Computed values

With HSE06 ΔSCF on r²SCAN+rVV10 geometries, we obtain for a Hf atom (bonded to 4 N, and to O of the surface) of intact adsorbed Hf(NEtMe)4 on Si(100)-(2×1), with one OH and one H on each dimer, and every OH on the same side of the row (coverage 0.42 per nm²) (remark: its lab check passed, but had no case like this; the surface is metastable, as it has a lower form; its calibration, in a metal, may not carry over; at best metastable, as a reacted form is lower; less sure for a transition metal in a compound) a Hf 4f7/2 binding energy (referenced to the vacuum level of the adsorbate-free surface, calibrated to one measured line) of 19.94 eV. With r²SCAN+rVV10, we obtain for the (001) surface of β (C2/m) Ga2O3 (with water at a chemical potential of -1.0 eV from a free molecule's energy at 0 K, lowest termination found) (remark: not checked against measurements) a water uptake per unit area of 5.4 H2O per nm². With harmonic transition-state theory on optB88-vdW//rev-vdW-DF2, we obtain for the reaction AlH3(N(CH3)3)* → AlH3* + N(CH3)3* on Al/Co-terminated CoAl(110) precovered with 6.6 Cl per nm² (0.91 nm² cell) (remark: the same calculation in rev-vdW-DF2 missed its lab check on clean surfaces' barriers; the layer rearranges into a higher form than its reference, and a lower one may exist; no saddle was found on the path; may be too fast, as any rise to the separated fragments isn't counted) a log10 of the rate constant of the forward reaction in s⁻¹ at 200 °C of 5.8, a log10 of the rate constant of the forward reaction in s⁻¹ at 300 °C of 7.6 and a log10 of the rate constant of the forward reaction in s⁻¹ at 400 °C of 8.9. With LAK on r²SCAN geometries, we obtain for a Ga atom (bonded to 4 O at 1.83 to 2.00 Å) in amorphous 1:2:1 indium-gallium-zinc oxide (defect-free, melt-quenched sample 6) (remark: such values missed their lab check; a learned potential made the glass) a ⁷¹Ga quadrupole coupling constant (C_Q) of 27.6 MHz. Calculations on niobium diffusion by exchange with a vacancy in TiSi [#62] (Ti-site substitution plus Ti vacancy, b < c < a cell convention, element-rich limits at the elemental phases or spontaneous vacancy onset, ignoring other compounds) with optB86b-vdW on r²SCAN geometries (remark: the same calculation in r2SCAN missed its lab check; diffusion in real samples may be far faster) yield a Q with thermal equilibrium vacancies (Ti-rich limit) of 6.91 eV and a Q with thermal equilibrium vacancies (Si-rich limit) of 5.36 eV. With HSE06 on r²SCAN geometries, we obtain for an O atom (bonded to 1 Ga and 3 Zn; 3.60 Å from the defect) at interstitial H (charge +1; as a hydroxyl; nearest metals Zn at 2.3 Å, Ga at 2.5 Å, Ga at 2.6 Å, Zn at 2.7 Å and Ga at 3.1 Å) in amorphous 1:3:6 indium-gallium-zinc oxide (remark: such values missed their lab check; a learned potential made the glass) a C_Q(¹⁷O) of -2.33 MHz. Calculations on the B(Si)–S(C) complex in 4H-SiC [#186] (4H polytype, charge 0, spin 1/2, on the hexagonal site of C and the hexagonal site of Si, about Cs symmetry, nucleus: C with 4 Si at 1.84 to 1.89 Å, 1.84 Å from the atom with the most spin) with HSE (remark: the cell is far too small for this state; sensitive to the k-mesh; rough, as it's sensitive to the k-mesh) yield a ¹³C hyperfine tensor eigenvalue with the smallest absolute value of 37.3 MHz, an intermediate-magnitude principal value of the ¹³C hyperfine tensor of 38.8 MHz, a largest-magnitude principal component of the carbon-13 HFC tensor of 39.3 MHz and a core spin-polarisation contribution to the ¹³C Fermi contact term of 2.29 MHz. Calculations on adsorbed CH3CHOH on Rh(111) with preadsorbed F at 9.9 atoms/nm² (1.01 nm² surface supercell) with RPBE//rev-vdW-DF2 (remark: the same calculation in rev-vdW-DF2 missed its lab check on clean surfaces; includes a transfer of charge that depends on the cell, and is probably overstated) yield a formation energy referenced to gas-phase CH4, H2O and H2 of 0.79 eV. With r²SCAN molecular dynamics, we obtain for one impact of a neutral 75 eV Ar atom on fluorinated monoclinic HfO2(-111), with 18.3 F per nm² (incident along the normal, aimed at a point 0.1 Å from the highest atom, which is F, on a line that passes 0.08 Å from F 1.8 Å above the top and 0.69 Å from Hf at the top, slab at 0 K, depths below the host's highest atom, negative above it) (remark: one trajectory, not a mean) a depth of the incident particle at 56.8 fs of -2.15 Å, a depth of the incident particle at 98.3 fs of -2.40 Å, a depth of the incident particle at 139.5 fs of -2.78 Å and a depth of the incident particle at 181.9 fs of -3.21 Å. Calculations on the gas-phase ligand exchange MoHCp(CO)3 + AlCl3 → MoCpCl(CO)3 + AlHCl2 with r²SCAN-D4//ωB97X-D3(BJ) (remark: not checked against measurements) yield a 298 K reaction enthalpy of 116.7 kJ mol⁻¹. With r²SCAN+rVV10, we obtain for the etch step NF3(g) → F (on 1 C) + NF2 (near the surface, with no covalent bond to it) (NF3 breaking its N-F bond) on clean, unpassivated diamond(100) (2 × 1) with non-buckled dimers (1.01 nm² supercell) (remark: r2SCAN+rVV10's magnetism here may be an artefact) a transition-state shift in the cell's outward dipole moment, referenced to the surface before the step of 0.01 e Å. Calculations on the reaction O-H* + Ta(NtBu)(NMe2)3 → O-Ta(NtBu)(NMe2)2* + HNMe2 (first ligand exchange) on hydroxylated α-Al2O3(0001) (15.3 bridging OH nm⁻²) (1.37 nm² surface cell) with HSE06-D3(BJ)//r²SCAN+rVV10 (remark: r2SCAN+rVV10 missed its lab check on barriers; a lower path may exist; includes a rearrangement after desorption) yield an effective barrier with desorption included (largest climb from any state to a later one along the reaction path) of 0.80 eV. With r²SCAN with a full core hole, we obtain for an O atom (neighbours Zn at 1.94 Å (which has 4 O), Zn at 1.96 Å (4 O), Zn at 2.01 Å (4 O), Zn at 2.01 Å (3 O); 2.4 Å from the defect) at an O vacancy (charge 0; the missing O was bonded to 2 In and 1 Zn; nearest metals Zn at 1.2 Å, In at 1.9 Å, In at 2.1 Å, Zn at 3.2 Å and Zn at 3.4 Å) in amorphous In-Zn mixed oxide with a molar In-to-Zn ratio of 1:3 (broadened by 1 eV, energy scale aligned to the experimental peak of ZnO) (remark: not checked against measurements; a learned potential made the glass) an O K-edge absorption cross section at the 1st of 4 peaks of 1.22 Mb, an O K-edge absorption cross section at the 2nd of 4 peaks of 0.69 Mb, an O K-edge XANES intensity at the top of peak 3 of 4 (as a cross section) of 0.54 Mb and a σ_abs at the 4th of 4 O K-edge maxima of 0.47 Mb. With LAK on r²SCAN geometries, we obtain for an In atom (bonded to 6 O at 2.05 to 2.62 Å) in amorphous In-Ga mixed oxide with a molar In-to-Ga ratio of 3:1 (defect-free, melt-quenched sample 5) (remark: such values missed their lab check, which had only other elements; a learned potential made the glass; the sign means little, as η is near 1) a ¹¹⁵In C_Q of 282 MHz. Calculations on the reaction Cu(hfac)(cod)* → Cu(CF3C(O)CC(CF3)O)(cod)* + H* on Al-terminated θ-CuAl2(001) precovered with 13.7 H per nm² (1.83 nm² cell, cod: 1,5-cyclooctadiene, hfac: hexafluoroacetylacetonate) with r²SCAN+rVV10//rev-vdW-DF2 (remark: the same calculation in rev-vdW-DF2 missed its lab check on clean surfaces' barriers; the surface itself rearranges; the layer rearranges into a higher form than its reference, and a lower one may exist; may include a further rebuilding of the surface) yield an apparent activation energy relative to the gas-phase reactant of 0.04 eV. With r²SCAN, we obtain for Zn_Hf defect near the interface between amorphous HfO2 and the amorphous InGaZn4O7 beneath it (interface 2, 1.0 Å into amorphous HfO2, O coordination 7, Fermi energy at the top of the a-InGaZn4O7 valence band, referenced to hcp Zn and hcp Hf) (remark: one site in one model; not checked against measurements) a formation energy for a defect charge of 0 of 9.51 eV and a formation energy for a defect charge of -1 of 10.57 eV.